Calculated properties

Within r²SCAN on HSE06 geometries, C on O's site next to Si on Zr's site in monoclinic ZrO2 [P21/c] (charge +3, spin 1/2, on the O site with 3 Zr at a mean 2.09 Å, about C1 symmetry, nucleus: Zr with 7 O at 2.05 to 2.46 Å, 3.21 Å from the atom with the most spin) (remark: the isotropic part is numerically unsure by about 3 MHz; the isotropic part lacks core polarization; in a test radical the isotropic part was over 25% off the all-electron value) is found to have an isotropic ⁹¹Zr hyperfine coupling a of -24.0 MHz.